LuZn3N3 (P63/mmc) by DD-RSH-CAM with spin-orbit coupling => calculated bandgap 1.89 eV